Computed values

PBE+D3(BJ) predicts that a freestanding sheet of MgSn3O4 (I4mm) (2 layers thick) has a directionally averaged hole effective mass (harmonic mean) of 1.376 m_e.

AM05 predicts that K2ReI3Cl3 (Fmm2) (remark: doubtful) has a directionally averaged hole effective mass (harmonic mean) of 2.115 m_e.